DFT (LDA) gives W3TaS7Se in P3m1 (using the W3VS7Se cell parameters) a density of states N(E) averaged over approximately EF ± 0.4 eV of 0.181 states/eV per atom.